crystal & space group & system & functional & remark & defect formation energy [eV] \\
\hline
ReMoS$_3$Te & P3m1, No. 156 & neutral Re self-interstitial, 24-atom cell, from the pure elements & SevenNet-0 (machine-learned potential) & doubtful: it includes the strain energy of another functional's geometry & 1.90 \\
FeB-type hafnium monosilicide & - & neutral Si vacancy defect, 32-atom cell, Hf-rich & r²SCAN & - & 0.97 \\
Cu2InGaO4 & P-6m2 & neutral O interstitial, 48-atom cell, from the pure elements & GGA-PBE & - & 0.15 \\
GaIn$_2$P$_3$ & P3m1, No. 156 & neutral In on the Ga site (site 2 of 2), 36-atom cell, from the pure elements & optB88-vdW & doubtful: it includes the strain energy of another functional's geometry & 0.37 \\
ZnCdSe$_2$ & R3m, No. 160 & neutral Se vacancy defect (next to 1 Cd and 3 Zn), under +2% of biaxial strain in the (0001) plane ({111} on the underlying cubic axes), 28-atom cell, from the pure elements & PBE+D3 & doubtful: it includes the strain energy of another functional's geometry & 3.08 \\
Hg$_6$SSe$_2$Te$_3$ & P3m1, No. 156 & neutral Hg vacancy defect (site 6 of 6), 36-atom cell, from the pure elements & GGA-PBEsol & - & 1.51 \\
Ge2Si3 & Cm & neutral Si vacancy (site 3 of 6), 30-atom cell, Si-rich & GGA-PBEsol & - & 3.35 \\
L12 Cu$_3$Au & Pm$\bar{3}$m, No. 221 & neutral N at an interstitial site, 32-atom cell, Au-rich & SCAN & doubtful: it includes the strain energy of another functional's geometry & 1.41 \\
MgCuO2 & I41/amd & neutral H interstitial, 32-atom cell, from the pure elements & DFT-LDA & - & -0.30 \\
AlIn$_2$Sb$_3$ & P3m1, No. 156 & neutral F at an interstitial site, 24-atom cell, from the pure elements & PBE+D3(BJ) & - & -3.24 \\
C15 ZrV2 & Fd-3m & neutral Zr-on-V antisite, 24-atom cell, V-rich & GGA-PBEsol & - & 0.50 \\
CdZnSeTe & P3m1 & neutral Cd-on-Te antisite, 36-atom cell, from the pure elements & PBE+D3(BJ) & doubtful: it includes the strain energy of another functional's geometry & 3.50 \\
zinc-blende GaN & F-43m & neutral N vacancy, 32-atom cell, N-rich & r²SCAN & - & 4.38 \\
SnSiO4 & Cmmm & neutral O vacancy (4-fold site), 24-atom cell, from the pure elements & MACE-MPA-0+D3(BJ) (machine-learned potential) & - & 3.92 \\
HgCdSe$_2$ & P1, No. 1 & neutral Se vacancy defect (site 6 of 6), 24-atom cell, from the pure elements & MACE-MPA-0 (machine-learned potential) & - & 1.79 \\
wurtzite InN & P63mc & neutral In interstitial, 36-atom cell, In-rich & PET-OMat-S+D3(BJ) (machine-learned potential) & - & 5.54 \\